Compound  Space group  System  Theory  Remark  Result
ordered W0.5Mo0.5Te2  Cmm2, no. 35  two-dimensional structure, N = 3 layers  DFT-r2SCAN  -  electron affinity (EA) 3.79 eV
Ge3Bi2Te6  P1  Sb substituting for Ge (site 3 of 3), 1 in 9  r2SCAN+rVV10  doubtful  near-Fermi-level density of states (DOS, window half-width ≈ 0.4 eV) 0.398 states/eV per atom
BaGeOsO6  P312, no. 149  (11-20) slab, 5.2 Å thin film  DFT-r2SCAN  -  surface energy per unit area 0.35 J m-2
ordered In0.375Ga0.25Al0.375As  Cm, no. 8  neutral Al_In (site 2 of 3), 48-site supercell, all Δμ = 0 relative to the elemental phases  SCAN+rVV10  doubtful: it includes the strain energy of another functional's geometry  E_form -0.67 eV
Rh2NiInC  P4/mmm  neutral Ni vacancy, 30-atom cell, from the pure elements  PET-OMat-S (machine-learned potential)  -  E_form 0.60 eV
Ga2Ge2O7  P21/c, no. 14  Bi_Ge, 1 of 8 replaced  DFT-PBEsol  -  net magnetic moment of the simulation cell (spin only) 1 Bohr magnetons; maximum local spin moment 0.226 Bohr magnetons
ordered Zr0.5Ti0.5Se1.25Te0.75  P1, no. 1  neutral V_Zr (next to 4 Se and 2 Te), supercell size: 36 atoms  HSE06+D3(BJ)  -  near-Fermi-level density of states (DOS, window half-width ≈ 0.4 eV) 0.224 states/eV per atom
CuAsO2  P-1  sheet, 3 layers  rVV10  -  electron effective mass 1.04 m_e
InCd6CuO8  P-42m, no. 111  neutral V_O (next to 3 Cd and 1 In), supercell size: 32 atoms  PBEsol+DMFT  -  largest screened d-shell local moment in the paramagnetic phase 0.002 Bohr magnetons; largest instantaneous d-electron local moment 0.154 Bohr magnetons
Al2TeSSe  Cc, no. 9  -  DFT (LDA)  -  electron effective mass 0.33 m_e
InBN2  I-42d, no. 122  Si_N, 1 of 16 replaced  DFT-HSE06  doubtful  theoretical widest band gap in the vicinity of the Fermi level 0.585 eV
Ga3MgBa  -  (100) surface slab, t ≈ 14 Å, outermost Ga atoms replaced with Sn  DFT-PBEsol  -  vacuum work function 3.70 eV
MgHf3N  Cmcm  (110) surface, 12.5 Å film  HSE12s  -  theoretical bandgap 0.00 eV
Ag3BrI2  Imm2, no. 44  (010) slab, 13.5 Å thin film  HSEsol  -  VBM depth below vacuum 6.65 eV
VHfO4  -  (001) surface slab, thickness ≈ 10 Å, indexed as {110} in the underlying tetragonal cell  DFT-r2SCAN  -  vacuum work function 7.47 eV
NiPtGe2  P21/m, no. 11  -  DFT-PBEsol  -  near-Fermi-level density of states (DOS, window half-width ≈ 0.2 eV) 0.365 states/eV per atom